Calculated properties

- (001)-oriented Sc$_4$Ni$_3$Ir surface (Pmmm): r2SCAN (remark: on the second side of (001), next to Ni and Sc) r2SCAN dissociative adsorption energy of CH$_4$ (adjacent fragments) -0.71 eV
- (001)-oriented Y$_2$Pt surface (Pnma): r2SCAN (remark: on (001), C next to Y, H to Pt and Y) r2SCAN dissociative adsorption energy of CH$_4$ (adjacent fragments) -0.59 eV